Computed values

- ZnV₇O₁₇ (P2, monoclinic): r²SCAN+U atomic volume 14.8 Å3/atom
- Cd₂NbSbO₇ (P4₁22, tetragonal): r2SCAN atomic volume 12.6 Å3/atom
- Rb₄InHf₃SbO₁₂ (P3m1, trigonal): r2SCAN atomic volume 14.2 Å3/atom
- Ni₃GaTe₂ (P6₃/mmc, hexagonal): r2SCAN atomic volume 18.7 Å3/atom
- Hf₂CuZnGe₂ (Immm, orthorhombic): r2SCAN atomic volume 16.3 Å3/atom
- TiNbO₃ (R-3, rhombohedral): r2SCAN atomic volume 11.0 Å3/atom
- LaCeN₃ (Cmcm, orthorhombic): r2SCAN atomic volume 15.2 Å3/atom
- YMgBePN4 (I-4): r2SCAN atomic volume 10.3 Å3/atom
- La2Y5Hf6N15 (C2/m): r2SCAN atomic volume 13.8 Å3/atom
- ZrFe₃ (R-3m, rhombohedral): r2SCAN atomic volume 14.2 Å3/atom
- Cu₂SiTe₂Se (Cmc2₁, orthorhombic): r²SCAN+rVV10 atomic volume 23.8 Å3/atom
- Cu₁₆SiB₁₅NSe₃₁ (P1, triclinic): r²SCANh atomic volume 16.7 Å3/atom